Calculated properties

The etch step CH3F(g) → CH3 (on 1 N) + F (on 1 Ga) (CH3F breaking its C-F bond) on bare GaN(10-10) (0.99 nm² cell) was studied in HSE06-D3(BJ)//r2SCAN+rVV10, where its calculated Eg of the thin slab before reaction, surface states included equals 2.82 eV, its pre-reaction highest occupied energy level of the slab with respect to vacuum equals -6.32 eV, its energy of the lowest unoccupied state of the initial slab, referenced to vacuum equals -3.50 eV, its calculated thin-slab band gap including surface states at the transition state equals 2.52 eV and its calculated bandgap of the thin slab with surface states in the adsorbed-product configuration equals 2.90 eV.
Within HSE06-D3(BJ)//r2SCAN+rVV10, the etch step (*O)SiF3 + SF4(g) → *OSF3 + SiF4(g) (SF4 breaking the last Si-O back bond; once the site has reacted with 2 HF) on amorphous SiO2 with 4.1 OH per nm² (at the Si that starts bonded to F at 1.56, F at 1.57, F at 1.57 and O at 1.60 Å, whose 1.60 Å bond breaks, 1.45 nm² cell) (remark: one patch of a glass that a learned potential made; one site of one small amorphous model; the surface is metastable, as it has a lower form) is found to have a calculated Eg of the thin slab before reaction, surface states included of 7.52 eV, a pre-reaction highest occupied energy level of the slab with respect to vacuum of -9.15 eV, an energy of the lowest unoccupied state of the initial slab, referenced to vacuum of -1.62 eV, a calculated Eg (thin slab with surface states, after the step, any gaseous product desorbed) of 6.58 eV, a slab HOMO energy vs. vacuum after reaction, with any gas-phase product removed of -8.55 eV and a lowest unoccupied eigenvalue of the reacted slab, referenced to the vacuum level, with no gas-phase products present of -1.97 eV.
Within HSE06-D3(BJ)//r2SCAN+rVV10, the etch step (*Si)2(*SiH)Si(NH2) + H2O(g) → (*Si)2(*SiH)Si(OH) + NH3(g) (H2O replacing NH2) on dimerized Si(100)-(2×1) with one NH2 at the same end of every dimer in the row and one H at the opposite end (1.18 nm² supercell) (remark: its k-points omit Γ, so the gap may be too wide) is found to have a calculated Eg of the thin slab before reaction, surface states included of 1.96 eV, a pre-reaction highest occupied energy level of the slab with respect to vacuum of -4.84 eV, an energy of the lowest unoccupied state of the initial slab, referenced to vacuum of -2.87 eV, a calculated Eg (thin slab with surface states, after the step, any gaseous product desorbed) of 1.97 eV, a slab HOMO energy vs. vacuum after reaction, with any gas-phase product removed of -4.95 eV and a lowest unoccupied eigenvalue of the reacted slab, referenced to the vacuum level, with no gas-phase products present of -2.98 eV.
Within HSE06-D3(BJ)//r2SCAN+rVV10, the etch step (*N)2TiF2 + HF(g) → (*N)TiF3 + *NH (HF breaking the Ti-N back bond; once the site has reacted with 1 HF; Ti in place of the reacting Si atom; the site also has a dative bond to *NH2) on β-Si3N4(0001) with NH2 and NH coverages of 6.0 and 6.0 nm⁻² (1.50 nm² supercell) is found to have a calculated Eg of the thin slab before reaction, surface states included of 3.66 eV, a pre-reaction highest occupied energy level of the slab with respect to vacuum of -5.26 eV and an energy of the lowest unoccupied state of the initial slab, referenced to vacuum of -1.59 eV.
The etch step F2(g) → F (on the site's neighbour Ge) + F (on the site's neighbour Ge), with the surface's Ge-Ge parted (the first reaction of F2 near the Si-Ge back bond of (*Ge)(*GeH)(*Si)SiH) on hydrogen-passivated Si0.5Ge0.5(100)-2×1 surface with a single H bonded to every dimer atom (at a site with one Si that starts bonded to H at 1.49, Si at 2.36, Ge at 2.40 and Ge at 2.45 Å, 1.22 nm² cell) was studied in HSE06-D3(BJ)//r2SCAN+rVV10 (remark: its k-points omit Γ, so the gap may be too wide; one random arrangement of the alloy), where its calculated Eg of the thin slab before reaction, surface states included equals 2.07 eV, its pre-reaction highest occupied energy level of the slab with respect to vacuum equals -5.26 eV and its energy of the lowest unoccupied state of the initial slab, referenced to vacuum equals -3.19 eV.
The etch step (*NH)2(*O)SiF + HF(g) → (*NH)(*O)SiF2 + *NH2 (HF breaking the Si-N back bond) on amorphous Si2N2O surface with 1.7 NH2/nm², 3.4 OH/nm² and 3.4 NH/nm² (Si center with initial d(Si–F) = 1.59 Å, d(Si–O) = 1.64 Å and d(Si–N) = 1.69, 1.71 Å, breaking the 1.71 Å bond, cell area 1.18 nm²) was studied in HSE06-D3(BJ)//r2SCAN+rVV10 (remark: one patch of a glass that a learned potential made; one site of one small amorphous model; the surface is metastable, as it has a lower form), where its calculated Eg of the thin slab before reaction, surface states included equals 5.19 eV, its pre-reaction highest occupied energy level of the slab with respect to vacuum equals -6.20 eV, its energy of the lowest unoccupied state of the initial slab, referenced to vacuum equals -1.01 eV and its calculated thin-slab band gap including surface states at the transition state equals 5.26 eV.
Within HSE06-D3(BJ)//r2SCAN+rVV10, the etch step F2(g) → F (near the surface, with no covalent bond to it) + F (on 1 B) (F2 breaking its F-F bond) on monolayer h-BN (1.35 nm² cell) (remark: a structure isn't fully relaxed; its electronic state is in doubt) is found to have a calculated bandgap of the thin slab with surface states in the adsorbed-product configuration of 0.50 eV.
The etch step HCl(g) → Cl (on 1 Zr) + H (on 1 O) (HCl splitting its H-Cl bond, starting over Zr and O) on fluorinated monoclinic ZrO2(-111), with 18.0 F per nm² (1.33 nm² supercell) was studied in r2SCAN+rVV10 (remark: the saddle covers only a later part of the step; the surface is metastable, as it has a lower form), where its calculated thin-slab band gap including surface states at the transition state equals 3.97 eV.